{"compound": "SiH3OCH(CH2N(CH3)2)(CH3) adsorbed on Ni/Si-terminated NiSi(010) (axes b < a < c)", "method": "detailed balance with unit sticking on rev-vdW-DF2", "remark": "this method missed its lab check on binding energies", "log10(kd/s⁻¹) for desorption at 200 °C": 2.6, "log10(kd/s⁻¹) for desorption at 300 °C": 5.5, "log10(kd/s⁻¹) for desorption at 400 °C": 7.6}
{"compound": "bare W(110)", "system": "reaction MoO2(acac)2 → MoO2(acac)* + acac* (MoO2(acac)2 = bis(acetylacetonato)dioxomolybdenum), 1.48 nm² cell", "method": "r2SCAN+rVV10", "remark": "this method missed its lab check on barriers; a higher saddle may lie on the way; other bonds change too", "ΔE‡ relative to the separated reactants [eV]": -5.49}
{"compound": "Ni", "space_group": "Fm-3m", "system": "He migration by the interstitial mechanism, ferromagnetic", "method": "PBEsol on rescaled RPBE geometries", "remark": "not checked against measurements", "activation barrier for 3D migration neglecting zero-point vibrational energy [eV]": 0.12, "migration energy Em for three-dimensional diffusion including RPBE ZPE [eV]": 0.11}
{"compound": "surface reaction AlH(CH3)2Cl(ads) + Ti(CH3)Cl2(ads) → Al(CH3)2Cl(ads) + TiH(CH3)Cl2(ads) on Al-terminated Al3Ti(110)", "method": "r2SCAN+rVV10//rev-vdW-DF2", "remark": "this method puts whole depositions too far uphill; may include the slab's own magnetism; an adsorbate has partly split", "energy change of the surface reaction, each species adsorbed on its own [eV]": -0.02}
{"compound": "loss of F⁻ from CF3OCH3 on gas-phase electron attachment to leave neutral CH3OCF2", "system": "parent molecule: methyl trifluoromethyl ether", "method": "ωB97M-V//ωB97X-D3(BJ)", "remark": "not checked against measurements", "thermodynamic threshold energy at 0 K [eV]": 2.17}
{"compound": "loss of O⁻ from AsOF3 on gas-phase electron attachment to leave neutral AsF3", "method": "B2GP-PLYP-D3(BJ)//ωB97X-D3(BJ)", "remark": "not checked against measurements", "thermodynamic threshold energy at 0 K [eV]": 1.36}
{"compound": "reaction Al(CH3CH(CH2)CH3)2(EtCp)* → Al(CH3CH(CH2)CH3)(EtCp)* + CH3CH(CH2)CH3* on Al/Co-terminated CoAl(110)", "method": "rev-vdW-DF2", "remark": "this method puts whole depositions too far uphill; the program warned about an electronic state", "energy change of the surface reaction, each species adsorbed on its own [eV]": -0.59}
{"compound": "H-covered GaN(0001)-2×2 with N adatoms", "system": "neutral B atom on Ga's site, 1.05 nm² cell", "method": "rev-vdW-DF2//r2SCAN+rVV10", "remark": "r2SCAN+rVV10 missed its lab check", "segregation energy from the fifth atomic layer to the top atomic layer (a covered site) (negative if favourable) [eV]": -0.54, "energy change on moving the solute from the fifth to the third atomic layer (negative if favourable) [eV]": -0.23}
{"compound": "LiNbO3-type lithium tantalate", "system": "gallium incorporated on the lithium sublattice", "method": "HSE06 hybrid DFT", "remark": "the host's gap is unsure", "transition level ε(2+/0) measured from the VBM [eV]": 5.07, "transition level ε(2+/0) measured down from the CBM [eV]": 0.42}
{"compound": "cleavage of adsorbed CH3I into adsorbed CH3 and one I adatom on the Si-terminated (021) face of TiSi2 in the C49 structure (lattice constants ordered a < c < b)", "method": "RPBE//rev-vdW-DF2", "ETS − EIS, with the adsorbed reactant as initial state [eV]": 0.63, "transition-state level on the energy profile, with the gas-phase reactant as zero [eV]": 0.72}
{"compound": "one Nb atom on a free-standing 1H-MoS2 sheet with an O impurity on one S site of the upper surface", "system": "where it lands from below", "method": "r2SCAN+rVV10", "QB(Nb) [e]": 1.12, "Hirshfeld moment on Nb [Bohr magnetons]": 2.61, "spin moment of the whole cell (N↑ − N↓) [Bohr magnetons]": 5, "shortest Nb–S distance d_min [Å]": 2.37, "shortest Nb–Mo distance d_min [Å]": 2.94}
{"compound": "rock-salt MgO with 1 Be for Mg in 16 formula units", "system": "(001) film at -2% biaxial strain, space group Cm, pseudocubic axes a ≤ b", "method": "DFT (PBEsol)", "remark": "the same calculation in r2SCAN+rVV10 missed its lab check; r2SCAN+rVV10 missed a lab check of how strain shifts anatase's soft mode", "soft-mode frequency along the a axis [cm⁻¹]": 394, "polar soft-mode frequency ωSM along b [cm⁻¹]": 394, "soft-mode frequency ωs in the c direction [cm⁻¹]": 336, "soft-mode fraction of the ionic dielectric constant along a": 0.15, "fraction of the b-axis ionic permittivity due to the soft mode": 0.15, "fraction of the c-axis ionic permittivity due to the soft mode": 0.42}
{"compound": "a-Si3N4 slab terminated by NH2 (4.3 nm⁻²) and NH (4.3 nm⁻²)", "system": "reaction N-H* + Ta(NtBu)(NMe2)3 → N-Ta(NtBu)(NMe2)2* + HNMe2 (Ta(NtBu)(NMe2)3 = (tert-butylimido)tris(dimethylamido)tantalum), 1.16 nm² cell", "method": "ωB97M-V//r2SCAN+rVV10", "remark": "not checked against measurements; its edge-sharing tetrahedra may be unusually reactive; one patch of a glass that a learned potential made; the slab has a lower form", "reaction energy with the products still adsorbed, referenced to the separated reactants [eV]": -1.61, "overall energy change of reaction from isolated reactants to isolated products [eV]": -0.95, "energy of desorption of the volatile product [eV]": 0.66}
{"compound": "O2 adsorbed on monolayer WS2 (freestanding)", "system": "coverage 0.72 per nm², intact", "method": "r2SCAN+rVV10", "d_min(O_ads···S_surf), nonbonded [Å]": 3.50, "largest Δd(O-O) on adsorption [Å]": 0.001}
{"compound": "intrinsic stacking fault on (111) in a random diamond-cubic Si0.75Ge0.25 alloy", "system": "without segregation", "method": "HSE06 on r2SCAN geometries", "remark": "the same calculation in r2SCAN missed its lab check", "planar fault energy [mJ/m²]": 53.6}
{"compound": "silicon", "system": "sulfur at a substitutional site, charge +1, spin 1/2, about C3v symmetry, nucleus: Si with 4 Si at 2.36 to 2.37 Å, 8.06 Å from the atom with the most spin, mean of 3 alike", "method": "HSE06 hybrid DFT", "remark": "the isotropic part lacks core polarization", "isotropic ²⁹Si hyperfine parameter A_iso [MHz]": -11.4, "b(²⁹Si) (A∥ = a + 2b) [MHz]": -0.35}